Calculated properties

Holes in As2Se3 (space group C2/m) was studied in r²SCAN + spin-orbit coupling (remark: The undoped crystal's own electrons and holes change the coefficient by 10 μV/K or more up to 10¹⁸ per cm³ at 600 K and up to 10¹⁹ at 900 K, and the second set's often at heavier doping and lower temperature too. Those values, of which some even have their sign reversed, hang on the gap, and on giving electrons and holes the same relaxation time. r2SCAN usually makes a gap too narrow. HSE06 gives these bands a gap of 1.03 eV), where its Seebeck coefficient at 600 K (doping 1e+18 per cm³) equals 651 μV/K, its Seebeck coefficient at 600 K (doping 1e+19 per cm³) equals 495 μV/K, its Seebeck coefficient at 600 K (doping 1e+20 per cm³) equals 298 μV/K and its Seebeck coefficient at 600 K (doping 1e+21 per cm³) equals 110 μV/K.
Electrons in Ca2Si5N8 (space group Cc) was studied in HSE06 + spin-orbit coupling, where its Seebeck coefficient at 600 K (doping 1e+18 per cm³) equals -506 μV/K, its Seebeck coefficient at 600 K (doping 1e+19 per cm³) equals -310 μV/K, its Seebeck coefficient at 600 K (doping 1e+20 per cm³) equals -134 μV/K and its Seebeck coefficient at 600 K (doping 1e+21 per cm³) equals -29 μV/K.